Computed values

[rev-vdW-DF2] the reaction CCF* → CF* + C* on Ir(100): length of the breaking C-C bond at the TS = 1.92 Å, abs(ν_imag) at the TS, rigid slab = 370 1/cm, net Bader charge of the adsorbate at the transition state = -0.67 e, ZPE correction to the forward barrier = -0.06 eV
[rev-vdW-DF2] C2H4* → 2 CH2* on Rh(100): length of the breaking C-C bond at the TS = 2.04 Å, abs(ν_imag) at the TS, rigid slab = 471 1/cm, net Bader charge of the adsorbate at the transition state = -0.31 e, ZPE correction to the forward barrier = -0.10 eV
[rev-vdW-DF2] dissociation step *CHC(O)CCHCHC → *CCHCHCCO + *CH on the (111) facet of Pt: length of the breaking C-C bond at the TS = 1.83 Å, abs(ν_imag) at the TS, rigid slab = 463 1/cm, net Bader charge of the adsorbate at the transition state = -0.43 e, ZPE correction to the forward barrier = -0.10 eV